Calculated properties

rev-vdW-DF2 run on As₃Nb₅P₃Ta (space group Cm) finished: density of states N(E) averaged over approximately E_F ± 0.4 eV = 0.268 states/eV per atom
r²SCAN run on B2 RuTi finished: density of states N(E) averaged over approximately E_F ± 0.4 eV = 0.246 states/eV per atom
PBEsol run on C₂SiTa (space group P-4m2), B-on-C substitution, sublattice concentration 1/16 finished: density of states N(E) averaged over approximately E_F ± 0.4 eV = 0.466 states/eV per atom
PBE run on costibite (CoSSb), Mn-on-Co substitution, sublattice concentration 1/8 finished: density of states N(E) averaged over approximately E_F ± 0.4 eV = 0.319 states/eV per atom, spin polarization around the Fermi energy = -18.66 %, total magnetic moment per cell = 1.291 μB, largest local magnetic moment (spin contribution) = 1.454 μB
r²SCAN run on AlIr₃ (space group Pm-3m), neutral Al antisite on the Ir site, 32-atom supercell finished: density of states N(E) averaged over approximately E_F ± 0.4 eV = 0.875 states/eV per atom
PBE run on Al₄N₂PSb (space group Pm) finished: density of states N(E) averaged over approximately E_F ± 0.4 eV = 0.125 states/eV per atom
PBEsol run on BCd₂LaRu₂ (space group P4/mmm) finished: density of states N(E) averaged over approximately E_F ± 0.4 eV = 0.661 states/eV per atom
PBE+D3 run on In₂Mg₃Zn (space group Amm2) finished: density of states N(E) averaged over approximately E_F ± 0.4 eV = 0.372 states/eV per atom
PBE+D3(BJ) run on MoNbS₂Se₂ (space group P3m1), neutral Mo antisite on the Nb site, 24-atom supercell (remark: doubtful) finished: density of states N(E) averaged over approximately E_F ± 0.4 eV = 0.323 states/eV per atom
optB88-vdW run on Nb₅S₂Se₂ (space group C2/m) finished: density of states N(E) averaged over approximately E_F ± 0.4 eV = 0.518 states/eV per atom
PBE run on P₄Si₃ (space group I-43d), neutral missing Si atom, 28-atom supercell (remark: doubtful: the average over energy may be far from the value at the Fermi level itself, and can even change the other way) finished: density of states N(E) averaged over approximately E_F ± 0.4 eV = 0.306 states/eV per atom
PBEsol run on Al2NP (space group R-3m) finished: density of states N(E) averaged over approximately E_F ± 0.4 eV = 0.196 states/eV per atom